DFT-HSE06 predicts that a V_Si center in zincblende SiC (global-minimum configuration found for each charge state) (remark: not checked against measurements) has an isotropic elastic dipole in charge state -1 with the Fermi level at the VBM (positive for lattice expansion) of 3.6 eV.
RPBE predicts that Fe on Ta's site in Ta [Im-3m] (remark: the same calculation in PBEsol missed its lab check) has a principal value of the isotropic elastic dipole tensor, P (positive = expansive) of -9.4 eV.
RPBE predicts that a Sn_Al center in Al [Fm-3m, #225] (remark: the same calculation in PBEsol missed its lab check) has a principal value of the isotropic elastic dipole tensor, P (positive = expansive) of 5.9 eV.
DFT-r2SCAN predicts that a Be_Al center in B2 AlNi [Pm-3m, #221] (remark: not checked against measurements) has a principal value of the isotropic elastic dipole tensor, P (positive = expansive) of -5.7 eV.
DFT-PBEsol predicts that a Naᵢ center in B1 MgO (in the most stable geometry along its diffusion pathway) (remark: a rival form or path lies close; not checked against measurements) has an isotropic elastic dipole in charge state +1 with the Fermi level at the VBM (positive for lattice expansion) of 20.7 eV.
DFT-PBEsol predicts that a Sc_Zr center in rocksalt ZrN [Fm-3m, #225] (remark: not checked against measurements) has a principal value of the isotropic elastic dipole tensor, P (positive = expansive) of -2.3 eV.
DFT-PBEsol gives a Znᵢ center in c-Si (in the most stable geometry along its diffusion pathway) (remark: the same calculation in r2SCAN missed its lab check) an isotropic elastic dipole in charge state 0 (positive for lattice expansion) of 5.1 eV.
DFT-PBEsol gives a W_Ti center in rocksalt TiC (remark: not checked against measurements) a principal value of the isotropic elastic dipole tensor, P (positive = expansive) of 0.2 eV.
DFT-PBEsol gives a Zr_Fe center in bcc Fe (remark: the same calculation in RPBE missed its lab check) a principal value of the isotropic elastic dipole tensor, P (positive = expansive) of 13.7 eV.
DFT-r2SCAN predicts that a Li_Rh center in fcc Rh (remark: the same calculation in PBEsol missed its lab check) has a principal value of the isotropic elastic dipole tensor, P (positive = expansive) of -3.3 eV.
DFT-PBEsol gives an Ir_Al center in B2 AlRu (remark: not checked against measurements) a principal value of the isotropic elastic dipole tensor, P (positive = expansive) of 3.3 eV.
DFT-r2SCAN gives a Rh_Si center in zincblende SiGe (alloy with ordered site occupancies, energetically preferred defect structure taken separately for each charge) (remark: not checked against measurements) an isotropic elastic dipole in charge state +1 with the Fermi level at the VBM (positive for lattice expansion) of -0.4 eV.
DFT-r2SCAN predicts that Ni on Si's site in NiSi2 [Fm-3m] (remark: not checked against measurements) has a principal value of the isotropic elastic dipole tensor, P (positive = expansive) of -7.6 eV.
DFT-PBEsol predicts that interstitial Mg in zinc-blende GaAs [F-43m] (in the lowest form on its migration path) (remark: a rival form or path lies close; the same calculation in r2SCAN missed its lab check) has an isotropic elastic dipole in charge state +2 with the Fermi level at the VBM (positive for lattice expansion) of 9.4 eV.
DFT-r2SCAN predicts that a Mn_Au center in Au [Fm-3m, #225] (remark: the same calculation in PBEsol missed its lab check) has a principal value of the isotropic elastic dipole tensor, P (positive = expansive) of -1.8 eV.